Calculated properties

[rev-vdW-DF2] the reaction RuF5* → RuF4* + F* on Al-terminated RuAl(100) precovered with 22.3 Ru per nm², 1.07 nm² cell (remark: the layer has a lower arrangement that the search missed; counts from the reactant's rearranged layer; the layer is metastable; further bonds break past the saddle): Ru-F bond length in the transition state (breaking bond) = 2.32 Å, magnitude of the imaginary frequency at the transition state in the rigid-slab approximation = 111 cm-1, total net Bader charge of the adsorbed species in the TS geometry = -1.62 e, ZPVE correction to the forward barrier height = -0.04 eV